DFT results

With LDA, we obtain for substitutional copper (CuNi) in Ni (nickel) (1-in-27 replacement) a substitutional energy of 0.18 eV.
Calculations on niobium at the tungsten position (NbW) in a sheet of Se1 Te1 W1 (x_Nb = 8.33%) with PBEsol (remark: doubtful: the k-mesh, or the interpolation on it, may be too coarse) yield a work function φ of 4.74 eV.
With PBEsol, we obtain for Cu2 Mg1 Se4 Sn1(100) surface in C2/m, #12 (6.3 Å slab) a DOS within ~0.2 eV of EF of 0.456 states/eV per atom.
With optB88-vdW, we obtain for Ge4 Si2 Ta3(001) surface in C2, #5 (13.4 Å slab) a work function φ of 4.50 eV.
With MACE-MPA-0 (machine-learned potential), we obtain for Cu5 Ni2 in C2/m, #12 (remark: without LO-TO splitting) a highest optical phonon frequency at Γ of 242 cm-1.
With r2SCAN, we obtain for Al1 In3 N6 Sc2 in Cm, #8 a static εr of 11.4.
Calculations on SiV2MoO10 in P-4 with LDA+U yield a computed direct gap Eg,dir of 1.824 eV.
With r2SCAN, we obtain for As1 Ga3 N2 in Cmc21, #36 a V/N of 14.4 Å3/atom.
With PBE, we obtain for a neutral tantalum-on-niobium antisite defect (TaNb) in C1 Nb1 Ta1 in P3m1, #156 (cell size N_atoms = 27) a DOS within ~0.4 eV of EF of 0.370 states/eV per atom.
Calculations on an ultrathin sheet of P-gold(I) bromide (layer count 3) with PBEsol+D3(BJ) yield a valence band maximum below the vacuum level of 5.28 eV.
With PBE, we obtain for a neutral carbon vacancy (VC) (site 2 of 2) in ordered Ge0.5Si2.5C in Pmm2, #25 (32-atom supercell, elemental reference states) an energy of formation of 1.54 eV.
With r2SCAN, we obtain for Sn3SiS4Se4 in P1 (remark: doubtful: it includes the strain energy of another functional's geometry) an excess enthalpy over a mechanical mixture of P1 SiSSe and P1 SnSSe of -16.40 meV atom⁻¹.
With PBEsol, we obtain for O4 Ta1 V1 in Cmmm, #65 a V/N of 10.9 Å3/atom.
With r2SCAN, we obtain for the (0001) surface of Fe3Sn in P63/mmc (6.4 Å film) (remark: doubtful: it includes the strain energy of another functional's geometry) a surface energy of 1.46 J m⁻².
Calculations on ordered In0.5Ga0.5Se in R3m, #160 with PBE+D3 yield a computed direct gap Eg,dir of 0.314 eV.
With PBE0@PBE, we obtain for BC8 carbon(001) surface (H-capped slab of thickness 6.7 Å) a computed band-gap energy of 4.12 eV. Measurements on bulk C (diamond, Fd-3m) find a band gap of 5.48 eV (0 K).